NiHCl on Ni(111) / rev-vdW-DF2 (remark: this method missed its lab check) / formation energy with respect to solid Ni and gas-phase HCl: -0.90 eV
C1 In1 Ti2 in P6_3/mmc, No. 194 / PBEsol + Boltzmann transport (remark: the same calculation in r2SCAN missed its lab check) / a-axis phonon-limited resistivity at 295 K: 8.22 μΩ-cm / electrical resistivity due to phonon scattering at 295 K, current along c: 38.7 μΩ-cm / directionally averaged electron-phonon resistivity at 295 K: 11.1 μΩ-cm
gaseous Mo(NtBu)F2⁻, anion of: (tert-butylimido)difluoromolybdenum / ωB97M-V//ωB97X-D3(BJ) / ground-state 2S + 1 value: 2
Al-doped rutile TiO2 with 2 Al replacing Ti and 1 O vacancy per 8 formula units, lowest-energy config. found, (101) film, ε_biaxial = +2%, SG P1, ideal rutile a, b, c axes / r2SCAN+rVV10 (remark: not checked against measurements) / a-axis length: 4.588 Å / lattice constant b: 4.625 Å / unit cell parameter c: 2.940 Å / volume per f.u.: 31.17 Å^3 / greatest deviation of any interaxial angle from 90°: 1.8 deg
hydrolysis of the Si–O bond of Si(CH3)3-OSiH3 (a low-k organosilicate cluster model) in aqueous solution, neat H₂O, direct path not via an adduct, 3 added explicit H₂O / B3LYP-D4/C-PCM (remark: this method missed its lab check) / free energy difference at 25 °C between the two points that fix the ωB97M-V barrier (upper minus lower): 150.3 kJ/mol
Σ9 (111)/(-1-15)[1-10] asymmetric tilt grain boundary in fluorite NiSi2 / RPBE (remark: not checked against measurements; a lower structure may exist) / work of separation (W_sep): 1.62 J/m^2
Si0.5Ge0.5(100) passivated with OH on the Si end and H on the Ge end of every dimer, switching sides from one dimer to the next in the row, Hf atom (in C6H18HfN3; bonded to 3 N, and to O of the surface) of the adsorbed product of the step O-H* + Hf(NMe2)4 → O-Hf(NMe2)3* + HNMe2, adsorbed at an areal density of 0.82/nm² / r2SCAN+rVV10 (remark: one random arrangement of the alloy; the product may have lower forms) / min. Hf-N bond distance: 2.01 Å / longest Hf-N bond distance: 2.02 Å / d(Hf–O_surf): 1.98 Å / height relative to the topmost heavy atom of the surface before adsorption: 1.9 Å
Si dangling bond (backed by three O) with added F near the interface of SiO2 on Si(001), 3.1 Å deep in a-SiO2, measured from interface 1 / HSE06 (remark: one site in one model; the site was built around H, so may be tight; a lower structure may be missing; not checked against measurements) / passivation energy E_pass vs. molecular F2 (EF = Ev + Eg/2 of Si, exothermic if negative): -6.24 eV / reaction energy for passivation by HF with release of 1/2 H2 (EF at Si mid-gap, negative = exothermic): -3.34 eV
amorphous SiO2 on rutile SnO2(101), O atom (bonded to 3 Sn at 2.06 to 2.07 Å; 5.8 Å into the rutile SnO2 from the interface) in a stack / HSE06 ΔSCF (remark: atoms' shifts narrowly missed their lab check; one small model of the interface) / core-level O 1s binding-energy shift (relative to the mean line inside the rutile SnO2): 0.03 eV
substitutional platinum on an tungsten site in a-W2N, averaged over sites / r2SCAN (remark: a learned potential made the glass) / QTAIM charge of Pt: -1.14 e / Bader region volume of the Pt atom: 19.1 Å^3 / magnetic moment on Pt: 0.0 μB / dNN of Pt: 2.47 Å
amorphous In-Ga-Zn oxide (In:Ga:Zn = 2:1:1), O atom (bonded to 3 In at 2.06 to 2.15 Å), defect-free, quenched sample 4 / r2SCAN (remark: such values missed their lab check; a learned potential made the glass) / ¹⁷O QCC (C_Q): 5.48 MHz / quadrupole asymmetry parameter η: 0.45
surface of dried amorphous SiO2, with exposed Si atoms under strain and 1.4 free OH per square nanometre, O atom (in C2H3O2; bonded to C, and to Si of the surface) of reacted acetic acid (split into C2H3O2 (on Si) and H (on O)), adsorbed at an areal density of 0.69/nm² / HSE06 ΔSCF on r2SCAN+rVV10 geometries (remark: its lab check passed, but had no case like this; one small patch, and a learned potential made the glass; the surface is metastable, as it has a lower form; other products may be lower) / binding energy Eb of the oxygen 1s level with respect to the vacuum level of the surface without adsorbates (calibrated to one measured line): 539.18 eV / O 1s binding energy shift relative to the substrate peak: 1.02 eV